Computed values

Crystal, Symmetry, Theory, Remark, Formation energy per atom [eV/atom], measured
stannous sulfide (SnS), Pnma, GGA-PBE, -, -0.46, formation enthalpy -100 kJ/mol (298 K)
PtReSe4, P2/m, vdW-DF2, doubtful: it relaxed to a cell whose proportions differ from the given one's by over 8%, -0.09, -